DFT results

MnTiO4 in Pmmm by r²SCAN+U -> compression modulus 237 GPa